Computed values

## a-InGaZnO4, Ga atom (bonded to 4 O; 3.80 Å from the defect) at an O vacancy (charge 0; the missing O was bonded to 2 In and 1 Zn; nearest metals Zn at 1.7 Å, In at 1.8 Å, In at 2.2 Å, Zn at 2.7 Å and Zn at 3.1 Å)
DFT-r2SCAN results
remark: such values missed their lab check; a learned potential made the glass
⁷¹Ga NMR quadrupolar coupling parameter C_Q: 14.0 MHz
asymmetry parameter of the nuclear quadrupole interaction: 0.76